1. Pt₃Fe in P4/mmm, tetragonal, vanadium-for-Fe substitution, 1 in 8: DFT (r2SCAN) (remark: doubtful) length of lattice vector a 3.892 angstrom, lattice parameter c 3.869 angstrom, average distance from the dopant site to its 12 nearest neighbors 2.727 angstrom, change in average atomic volume -0.011 %
2. ZnNb₁₃Ba₂O₁₈ in Fmm2, orthorhombic: DFT (r2SCAN) length of lattice vector a 8.324 angstrom, lattice constant b 8.443 angstrom, lattice parameter c 24.92 angstrom
3. MgAgSn in I4/mmm, Pd substituting for Ag, 1 in 10: DFT (r2SCAN) length of lattice vector a 3.222 angstrom, lattice parameter c 24.80 angstrom, average distance from the dopant site to its 8 nearest neighbors 2.780 angstrom, change in average atomic volume -0.584 %
4. CuRh₃ in I4/mmm, tetragonal, Ag-for-Cu substitution, 10% Ag: DFT (r2SCAN) length of lattice vector a 3.761 angstrom, lattice parameter c 15.17 angstrom, average distance from the dopant site to its 12 nearest neighbors 2.717 angstrom, change in average atomic volume 0.956 %
5. Al₄CuCo₂Ru in C2/m, monoclinic, Ir-for-Co substitution, 1 in 8: DFT (r2SCAN) length of lattice vector a 5.609 angstrom, lattice constant b 5.606 angstrom, lattice parameter c 6.879 angstrom, average distance from the dopant site to its 8 nearest neighbors 2.520 angstrom, change in average atomic volume 1.330 %
6. BiIn₂Au₂ in Cmc2₁, orthorhombic: DFT (r2SCAN) length of lattice vector a 4.110 angstrom, lattice constant b 19.35 angstrom, lattice parameter c 6.004 angstrom, D_calc 11.58 g/cm^3, mean nearest-neighbour (NN) spacing 2.860 angstrom, minimum distance between any two atoms 2.833 angstrom
7. Nb6FeRh in Pm-3, Ag substituting for Rh, 1 in 4: DFT (r2SCAN) length of lattice vector a 5.114 angstrom, average distance from the dopant site to its 12 nearest neighbors 2.903 angstrom, change in average atomic volume 0.618 %
8. cubic MgO₂, Nb-for-Mg substitution, 1 in 8: DFT (r2SCAN) length of lattice vector a 4.913 angstrom, average distance from the dopant site to its 6 nearest neighbors 2.036 angstrom, change in average atomic volume 5.486 %
9. Nb2Sn2S7Se in P3m1: r2SCAN+D3(BJ) length of lattice vector a 3.537 angstrom, lattice parameter c 23.83 angstrom
10. ordered Sr₀.₅Ca₀.₅F in R3̄m, rhombohedral, O-for-F substitution, 6.25% O: DFT (r2SCAN) length of lattice vector a 4.107 angstrom, lattice parameter c 18.89 angstrom, average distance from the dopant site to its 4 nearest neighbors 2.353 angstrom, change in average atomic volume -0.123 %
11. ordered Cd₀.₆Hg₀.₄Se₀.₂Te₀.₈ in R3m, rhombohedral: DFT (r2SCAN) length of lattice vector a 4.586 angstrom, lattice parameter c 56.03 angstrom